CH3C(CH2)CH2 adsorbed on the N/Ti-terminated TiN(100) surface by rev-vdW-DF2 -> shortest C–Ti bond length between adsorbate and surface 2.40 angstrom, longest carbon-carbon bond length in the adsorbate 1.51 angstrom